Task: estimate the r2SCAN+rVV10 on rev-vdW-DF2 geometries result for an ordered monolayer of the phosphonic acid C2H7O3P (R-PO(OH)2 → RPO3H* + H*, R = ethyl, H* on a surface anion) on bare (10-10)-oriented AlN surface (remark: this kind of calculation missed its lab check; at one density or more, protons moved, so the layer isn't quite the equation's product; at one density or more, the molecules pull a cation off the surface, and may etch it).
Answer: optimal packing density among 2.59, 3.24 and 4.32 (lowest energy per molecule) 3.24 molecules/nm²

Task: estimate the r2SCAN+rVV10 on rev-vdW-DF2 geometries result for an ordered monolayer of the alcohol C18H38O (R-OH → RO* + H*, R = octadecyl, H* on a surface anion) on clean rutile TiO2(110) slab (remark: this kind of calculation missed its lab check; sensitive to the slab's thickness; at one density or more, not every molecule is bonded to the surface; at one density or more, protons moved, so the layer isn't quite the equation's product).
Answer: optimal packing density among 2.61, 3.49 and 5.23 (lowest energy per molecule) 3.49 molecules/nm²